Computed values

* YPd2Sn(100) (space group #225): r2SCAN (remark: perhaps lowered by a distortion) specific surface energy 1.22 J m⁻²
* Nd2CoGe2(20-1) (space group #12), NSP calculation: PBEsol specific surface energy 0.85 J m⁻²
* BaCuTe2 (space group P4/nmm), (001) surface: r2SCAN specific surface energy 0.20 J m⁻²
* Ti7GeNb8Sb8O48(011) (space group #1): r2SCAN specific surface energy 0.89 J m⁻²